crystal & case & theory & remark & thermodynamic charge transition level ε(+1/0) referenced to the Si₀.₇₅Ge₀.₂₅ valence band maximum [eV] \\
\hline
Ge2Si≡Si• center near the interface of HfO₂/SiO₂ with Si₀.₇₅Ge₀.₂₅(001) coherently strained to Si & 0.6 Å deep in Si₀.₇₅Ge₀.₂₅ from interface 4, the bottom (001) face of Si₀.₇₅Ge₀.₂₅ in contact with SiO₂ & HSE06 & one site in one model; one charge is only metastable; this method failed its lab check on Si and SiC & -0.30 \\